Computed values

With r2SCAN, we obtain for LiMoC2 [R-3m] an electronic DOS in a window of about ±0.2 eV centered on the Fermi energy of 0.333 states/eV per atom and a mean Fermi speed of 4.605 10⁵ m/s.

With PBEsol, we obtain for the (11$\bar{2}$0) surface of PtCoO$_{2}$ delafossite (5.6 Å film) an electronic DOS in a window of about ±0.2 eV centered on the Fermi energy of 0.647 states/eV per atom.

Calculations on the (110) surface of CoNiAl$_{2}$ [P4/mmm] (4.0 Å film) with PBEsol yield an electronic DOS in a window of about ±0.2 eV centered on the Fermi energy of 0.820 states/eV per atom.

With PBE, we obtain for the (11$\bar{2}$0) surface of NiCuIn [P3m1] (6.3 Å film) an electronic DOS in a window of about ±0.2 eV centered on the Fermi energy of 0.641 states/eV per atom.

With r2SCAN+rVV10, we obtain for PdNiGaAs [Pmn2$_{1}$] an electronic DOS in a window of about ±0.2 eV centered on the Fermi energy of 0.294 states/eV per atom.

With LDA, we obtain for Ni$_{2}$Cu$_{3}$ [C2/m] an electronic DOS in a window of about ±0.2 eV centered on the Fermi energy of 0.806 states/eV per atom.

With r2SCAN, we obtain for the (111) surface of NaTl-type LiZn [Fd-3m] (14.2 Å film) an electronic DOS in a window of about ±0.2 eV centered on the Fermi energy of 0.318 states/eV per atom.

With LDA (VWN), we obtain for a (100) thin film of InBi (indium monobismuthide) (about 10 Å thick) an electronic DOS in a window of about ±0.2 eV centered on the Fermi energy of 0.410 states/eV per atom.

Calculations on the (110) surface of CoNiSi$_{4}$ [I4$_{1}$/amd] (7.6 Å film) with PBE yield an electronic DOS in a window of about ±0.2 eV centered on the Fermi energy of 0.396 states/eV per atom.

With PBEsol, we obtain for the (110) surface of Ta$_{2}$N (tantalum heminitride) [I4$_{1}$/amd] (4.6 Å film) an electronic DOS in a window of about ±0.2 eV centered on the Fermi energy of 0.817 states/eV per atom.

Calculations on a (100) thin film of CaBGeP (about 8 Å thick (on the ordered crystal's own axes)) with LDA yield an electronic DOS in a window of about ±0.2 eV centered on the Fermi energy of 0.268 states/eV per atom.

Calculations on the (11$\bar{2}$0) surface of EuGe2-type calcium disilicide [P$\bar{3}$m1] (3.9 Å film) with PBE yield an electronic DOS in a window of about ±0.2 eV centered on the Fermi energy of 0.408 states/eV per atom.

With MS2, we obtain for the (010) surface of ordered Hf$_{0.5}$Ti$_{0.5}$Ge [Amm2] (7.6 Å film) an electronic DOS in a window of about ±0.2 eV centered on the Fermi energy of 0.719 states/eV per atom.

With PBE, we obtain for the (101) surface of KFe$_{2}$As$_{2}$ [I4/mmm] (3.6 Å film) an electronic DOS in a window of about ±0.2 eV centered on the Fermi energy of 0.665 states/eV per atom, a degree of spin polarisation around E$_{F}$ of -73.90 % and a largest local magnetic moment (spin contribution) of 2.157 μB.

Calculations on the (110) surface of MnFePdNi [P4mm] (7.6 Å film) with PW91 yield an electronic DOS in a window of about ±0.2 eV centered on the Fermi energy of 0.727 states/eV per atom, a degree of spin polarisation around E$_{F}$ of -48.27 % and a largest local magnetic moment (spin contribution) of 4.232 μB.

With PBE+D3(BJ), we obtain for a two-dimensional crystal of TaWS$_{4}$ [Cm] (2 layers) an electronic DOS in a window of about ±0.2 eV centered on the Fermi energy of 0.303 states/eV per atom.

With optB86b-vdW, we obtain for the (010) surface of ordered WSi$_{1.5}$Ge$_{0.5}$ [Amm2] (9.1 Å film) (remark: doubtful) an electronic DOS in a window of about ±0.2 eV centered on the Fermi energy of 0.494 states/eV per atom.

With r2SCAN, we obtain for the (100) surface of SrSnP [P4/nmm] (4.3 Å film) an electronic DOS in a window of about ±0.2 eV centered on the Fermi energy of 0.310 states/eV per atom.

Calculations on a (0001) thin film of Pt$_{2}$Ga$_{3}$ (about 10 Å thick) with r2SCAN yield an electronic DOS in a window of about ±0.2 eV centered on the Fermi energy of 0.170 states/eV per atom.

Calculations on TaHfSe$_{4}$ [P2/m] with PBE+D3(BJ) yield an electronic DOS in a window of about ±0.2 eV centered on the Fermi energy of 0.351 states/eV per atom.

With rev-vdW-DF2, we obtain for NaHg [Cmcm] an electronic DOS in a window of about ±0.2 eV centered on the Fermi energy of 0.392 states/eV per atom.

Calculations on a (0001) thin film of HfSn$_{2}$ (about 13 Å thick, with Ga for the outermost Sn) with PBEsol yield an electronic DOS in a window of about ±0.2 eV centered on the Fermi energy of 0.514 states/eV per atom.

Calculations on the (010) surface of ordered Hf$_{0.5}$Ti$_{0.5}$Si$_{2}$ [Amm2] (7.2 Å film) with PBE yield an electronic DOS in a window of about ±0.2 eV centered on the Fermi energy of 0.704 states/eV per atom.

With PBE, we obtain for the (10$\bar{1}$0) surface of MoB$_{2}$ (molybdenum diboride) [P6$_{3}$/mmc] (10.1 Å film) an electronic DOS in a window of about ±0.2 eV centered on the Fermi energy of 0.304 states/eV per atom.

With PBE, we obtain for NbMoN$_{2}$ [P$\bar{6}$m2] an electronic DOS in a window of about ±0.2 eV centered on the Fermi energy of 0.481 states/eV per atom, a mean Fermi speed of 3.728 10⁵ m/s, a modulus of rigidity (Hill average) of 140.0 GPa, a Hill-averaged Young's modulus of 367.4 GPa, an elastic constant C$_{11}$ of 562.1 GPa and an elastic constant C$_{12}$ of 220.1 GPa.

With PBE, we obtain for the (100) surface of W$_{4}$Re [C2/m] (12.9 Å film) an electronic DOS in a window of about ±0.2 eV centered on the Fermi energy of 0.777 states/eV per atom.

Calculations on MoPBr [R3m] with r2SCAN yield an electronic DOS in a window of about ±0.2 eV centered on the Fermi energy of 0.167 states/eV per atom and a mean Fermi speed of 3.093 10⁵ m/s.

With r2SCAN+D3(BJ)+SOC, we obtain for a (10$\bar{1}$0) thin film of TaMo$_{3}$N$_{4}$ (about 7 Å thick) an electronic DOS in a window of about ±0.2 eV centered on the Fermi energy of 0.527 states/eV per atom.

With PBEsol, we obtain for a two-dimensional crystal of 3R-niobium(IV) selenide (3 layers) an electronic DOS in a window of about ±0.2 eV centered on the Fermi energy of 0.867 states/eV per atom.

With PW91, we obtain for a (111) thin film of Cd (elemental cadmium) (about 13 Å thick, with Sb for the outermost Cd) (remark: doubtful) an electronic DOS in a window of about ±0.2 eV centered on the Fermi energy of 0.443 states/eV per atom.

Calculations on the (100) surface of TiW$_{4}$ [C2/m] (12.9 Å film) with PBE yield an electronic DOS in a window of about ±0.2 eV centered on the Fermi energy of 0.708 states/eV per atom.

Calculations on BiMoN$_{3}$ [P4mm] with LDA yield an electronic DOS in a window of about ±0.2 eV centered on the Fermi energy of 0.131 states/eV per atom.